Calculated properties

With r²SCAN, we obtain for tetragonal Al₃NiCoRu in P4mm (+2% biaxial strain in the (001) plane) a density of states within about 0.2 eV of the Fermi level of 0.359 states/eV per atom, a Drude plasma energy (mean over directions) of 4.062 eV, a Drude plasma energy (in the basal plane) of 4.338 eV, a Drude plasma energy (along c) of 3.444 eV, a resistivity times mean free path, ρλ (mean over directions) of 16.42 10⁻¹⁶ Ω m² and a resistivity times mean free path, ρλ (in the basal plane) of 13.67 10⁻¹⁶ Ω m².